Simulation summary

Formula, Symmetry, Theory, Remark, Result, experimental value
InSeBr, P21/m, PET-OMat-S+D3(BJ) (machine-learned potential), -, shear modulus (Hill average) 10.19 GPa; Young's modulus (Hill average) 26.91 GPa; energy relative to the P63mc structure 5.02 meV/atom; Poisson's ratio (Hill average) 0.321, -
Co4Sb4SeS3, R3, SevenNet-0 (machine-learned potential), -, shear modulus (Hill average) 37.83 GPa; Young's modulus (Hill average) 101.3 GPa; elastic constant C11 158.0 GPa; elastic constant C12 80.89 GPa; elastic constant C13 79.59 GPa; elastic constant C33 145.4 GPa, -
Cu2GaFeO4, P-6m2, MACE-MPA-0 (machine-learned potential), -, shear modulus (Hill average) 52.84 GPa; Young's modulus (Hill average) 140.0 GPa; elastic constant C11 191.5 GPa; elastic constant C12 72.08 GPa; elastic constant C13 85.15 GPa; elastic constant C33 402.9 GPa, -
ReTa4, I4/m, PET-OMat-S (machine-learned potential), -, shear modulus (Hill average) 73.29 GPa; Young's modulus (Hill average) 197.4 GPa; elastic constant C11 297.8 GPa; elastic constant C12 162.5 GPa; elastic constant C13 171.2 GPa; elastic constant C33 329.6 GPa, -
NbLu3O7, Pnma, MACE-MPA-0 (machine-learned potential), -, shear modulus (Hill average) 66.90 GPa; Young's modulus (Hill average) 173.1 GPa; Poisson's ratio (Hill average) 0.294; longitudinal speed of sound in a polycrystal 5.191 km/s; transverse speed of sound in a polycrystal 2.804 km/s; elastic Debye temperature 396.8 K, -
GaSc3N2, P6_3/mmc, PET-OMat-S (machine-learned potential), -, shear modulus (Hill average) 83.76 GPa; Young's modulus (Hill average) 203.9 GPa; elastic constant C11 250.8 GPa; elastic constant C12 72.88 GPa; elastic constant C13 51.54 GPa; elastic constant C33 231.4 GPa, -
ZnRh2Ba2, Immm, PET-MAD-S 1.6 (machine-learned potential), -, shear modulus (Hill average) 18.51 GPa; Young's modulus (Hill average) 49.94 GPa; energy relative to the R-3m structure 23.10 meV/atom; Poisson's ratio (Hill average) 0.349; longitudinal speed of sound in a polycrystal 3.266 km/s; transverse speed of sound in a polycrystal 1.574 km/s, -
2H-SiC, P63mc, GGA-PBEsol, -, shear modulus (Hill average) 182.8 GPa; Young's modulus (Hill average) 430.6 GPa; elastic constant C11 501.0 GPa; elastic constant C12 111.8 GPa; elastic constant C13 58.97 GPa, "SiC (phase not stated): shear modulus = 186 GPa, Young's modulus = 420 GPa (fibre)"
LaScO3, Imma, MACE-MPA-0 (machine-learned potential), -, shear modulus (Hill average) 74.39 GPa; Young's modulus (Hill average) 191.3 GPa; Poisson's ratio (Hill average) 0.286; longitudinal speed of sound in a polycrystal 6.603 km/s; transverse speed of sound in a polycrystal 3.615 km/s; elastic Debye temperature 503.6 K, -
Co2MoY2, Immm, PET-OMat-S (machine-learned potential), -, shear modulus (Hill average) 35.59 GPa; Young's modulus (Hill average) 95.78 GPa; Poisson's ratio (Hill average) 0.345; longitudinal speed of sound in a polycrystal 4.666 km/s; transverse speed of sound in a polycrystal 2.267 km/s; elastic Debye temperature 285.3 K, -
HgPt4Sc5, P4/mmm, MACE-MPA-0 (machine-learned potential), -, shear modulus (Hill average) 37.90 GPa; Young's modulus (Hill average) 102.1 GPa; elastic constant C11 147.9 GPa; elastic constant C12 95.60 GPa; elastic constant C13 96.32 GPa; elastic constant C33 134.7 GPa, -
Co3PtNi2, P3m1, MACE-MPA-0 (machine-learned potential), -, shear modulus (Hill average) 103.0 GPa; Young's modulus (Hill average) 264.5 GPa; elastic constant C11 374.9 GPa; elastic constant C12 142.6 GPa; elastic constant C13 112.1 GPa; elastic constant C33 359.8 GPa, -
ZnCd3STeSe2, Amm2, PET-OMAD-S (machine-learned potential), -, shear modulus (Hill average) 16.87 GPa; Young's modulus (Hill average) 45.47 GPa; Poisson's ratio (Hill average) 0.348; longitudinal speed of sound in a polycrystal 3.623 km/s; transverse speed of sound in a polycrystal 1.750 km/s; elastic Debye temperature 194.9 K, -
CrBaLi2O4, I-42m, SevenNet-l3i5 (machine-learned potential), -, shear modulus (Hill average) 27.96 GPa; Young's modulus (Hill average) 74.17 GPa; elastic constant C11 118.3 GPa; elastic constant C12 50.09 GPa; elastic constant C13 53.91 GPa; elastic constant C33 91.78 GPa, -
WGe, P4/nmm, MACE-MPA-0 (machine-learned potential), -, shear modulus (Hill average) 116.1 GPa; Young's modulus (Hill average) 294.7 GPa; elastic constant C11 363.3 GPa; elastic constant C12 182.0 GPa; elastic constant C13 142.3 GPa; elastic constant C33 279.9 GPa, -
BaSbO3, C2/m, GGA-PBEsol, doubtful: the cell is unstable against strain in DFT, shear modulus (Hill average) 30.81 GPa; Young's modulus (Hill average) 86.08 GPa; Poisson's ratio (Hill average) 0.397; longitudinal speed of sound in a polycrystal 5.158 km/s; transverse speed of sound in a polycrystal 2.133 km/s; elastic Debye temperature 291.0 K, -